Simulation summary

Mg4Ag3Li5Ge4Te16 [P-4] by r2SCAN -> formation energy per atom -0.58 eV/atom
Mg2Ti3N5 [R-3m] by r2SCAN -> formation energy per atom -1.65 eV/atom
ordered LuInTe1.5Se0.5 [R-3m] by r2SCAN -> formation energy per atom -1.14 eV/atom
In4AgRh3 [P4/mmm] by r2SCAN -> formation energy per atom -0.36 eV/atom
AlGa2Cu3O6 [P63/mcm] by r2SCAN+U -> formation energy per atom -1.86 eV/atom
WTaTi2N4 [P-6m2] by r2SCAN -> formation energy per atom -1.31 eV/atom
Ga2BeO4 [I-42d] by r2SCAN -> formation energy per atom -2.30 eV/atom
CoVAs [F-43m] by r2SCAN -> formation energy per atom -0.38 eV/atom
MnP-type CoAs by r2SCAN -> formation energy per atom -0.19 eV/atom; vs measured: formation enthalpy -40.6 kJ/mol (298.15 K)
ruarsite (RuAsS) by r2SCAN+rVV10 -> formation energy per atom -0.62 eV/atom
Sr4CdSi7 [P-6m2] by r2SCAN -> formation energy per atom -0.40 eV/atom
Nb2Fe2Pb3BaO12 [Pmn21] by r2SCAN+U -> formation energy per atom -2.26 eV/atom
Mo3CsO9 [P6/mmm] by r2SCAN+rVV10 -> formation energy per atom -2.21 eV/atom
Al4HfC4 [P-3m1] by r2SCAN -> formation energy per atom -0.41 eV/atom
RePbO4F [P-1] by r2SCAN+rVV10 -> formation energy per atom -1.90 eV/atom
Al5Se8 [R-3m] by r2SCAN+rVV10 -> formation energy per atom -0.85 eV/atom
CaNaN4 [P4/mmm] by PBEsol -> formation energy per atom -0.25 eV/atom
CdSb2Se2S2 [C2/m] by r2SCAN+D4 -> formation energy per atom -0.43 eV/atom
Cd2AsBr [I-42d] by HSE06+D3 -> formation energy per atom -0.36 eV/atom
HoS2 [P4/nmm] by r2SCAN -> formation energy per atom -1.92 eV/atom
Ta2AgKO6 [R32] by r2SCAN -> formation energy per atom -2.57 eV/atom
Fe2SrO4 [Pca21] by r2SCAN -> formation energy per atom -2.15 eV/atom
Hf2Y2N3 [C2/m] by r2SCAN -> formation energy per atom -1.67 eV/atom
W3Bi17O33 [P1] by r2SCAN+U -> formation energy per atom -1.53 eV/atom
WO3 [P63/m] by r2SCAN+U -> formation energy per atom -2.06 eV/atom; vs measured: WO3 (yellow, P21/c): formation enthalpy -840 kJ/mol (298 K)
ordered KGeTa0.25Nb0.75O5 [P21] by r2SCAN -> formation energy per atom -2.44 eV/atom
Li2La2Se3 [R-3m] by r2SCAN+rVV10 -> formation energy per atom -1.89 eV/atom
Ca4SbBr5 [P2/m] by r2SCAN+rVV10 -> formation energy per atom -2.02 eV/atom
NOPF6 [P1] by HSE06+D3 -> formation energy per atom -2.05 eV/atom
C54 TiSi2 [Fddd] by r2SCAN -> formation energy per atom -0.52 eV/atom; vs measured: formation enthalpy -0.62 eV/atom (298 K)
TlSbS2 [P-1] by r2SCAN -> formation energy per atom -0.41 eV/atom
Pd2BeB [Amm2] by PBEsol -> formation energy per atom -0.32 eV/atom